As2Co2NbZr (space group No. 11)
functional: r²SCAN
maximum local magnetic moment: 0.81 μ_B
μ0M: 0.14 T
abs(P(EF)): 15 %
energy gain of the FM state over the most stable alternative spin configuration: 8 meV per magnetic atom